Calculated properties

Task: estimate the DFT (PBEsol) result for Ta4NbCN4 (space group P3m1).
Answer: density of states within about 0.2 eV of the Fermi level 0.302 states/eV per atom, shear modulus (Hill average) 234.8 GPa, Young's modulus (Hill average) 574.2 GPa, elastic constant C11 639.0 GPa, elastic constant C12 205.9 GPa and elastic constant C13 145.1 GPa

Task: estimate the DFT (r2SCAN) result for Al$_5$Ir$_4$Ta (space group P4/mmm).
Answer: density of states within about 0.2 eV of the Fermi level 0.206 states/eV per atom

Task: estimate the DFT-LDA result for Ga$_3$Ag$_2$Ca (space group P6/mmm) (same cell size and shape as CaCu$_2$Ga$_3$).
Answer: density of states within about 0.2 eV of the Fermi level 0.224 states/eV per atom

Task: estimate the DFT (r2SCAN) result for OsLaSi$_3$ (space group I4mm) (same cell size and shape as LaFeSi$_3$).
Answer: density of states within about 0.2 eV of the Fermi level 0.336 states/eV per atom

Q: What does MS0 give for GaAgIrTi (space group F$\bar{4}$3m)?
A: The density of states within about 0.2 eV of the Fermi level is 0.722 states/eV per atom and the mean Fermi velocity is 3.394 10⁵ m/s.

Task: estimate the DFT (r2SCAN) result for LiNbO3-type PbNiO$_3$ (remark: doubtful: the cells may be in different spin or electronic states, so their differences needn't come from the stated change).
Answer: density of states within about 0.2 eV of the Fermi level 0.452 states/eV per atom

Task: estimate the optB88-vdW result for Zn$_2$AuLaSi (space group Imm2) (same cell size and shape as LaAuZn$_2$Ge).
Answer: density of states within about 0.2 eV of the Fermi level 0.363 states/eV per atom

Task: estimate the DFT-LDA result for rock-salt InAs (space group Fm-3m).
Answer: density of states within about 0.2 eV of the Fermi level 0.583 states/eV per atom and mean Fermi velocity 8.504 10⁵ m/s

Task: estimate the DFT (r2SCAN) result for Sn$_2$SiC (space group P3m1).
Answer: density of states within about 0.2 eV of the Fermi level 0.135 states/eV per atom

Task: estimate the HSEsol result for LaEuPo2 (space group P4/mmm) (+2.25% shear strain between [001] and [100]).
Answer: density of states within about 0.2 eV of the Fermi level 0.324 states/eV per atom, spin polarisation near the Fermi level 3.32 %, largest spin moment on one atom 6.988 μB, energy relative to the unstrained cell 0.775 meV/atom and shear stress 0.305 GPa

Task: estimate the MS-B86bl result for La2PtMgN (space group P4/mmm).
Answer: density of states within about 0.2 eV of the Fermi level 0.486 states/eV per atom

Q: What does DFT (PBEsol) give for Pd$_8$Te (space group I4/mmm)?
A: The density of states within about 0.2 eV of the Fermi level is 1.032 states/eV per atom, the shear modulus (Hill average) is 40.97 GPa, the Young's modulus (Hill average) is 114.6 GPa, the elastic constant C11 is 278.7 GPa, the elastic constant C12 is 115.3 GPa and the elastic constant C13 is 170.0 GPa.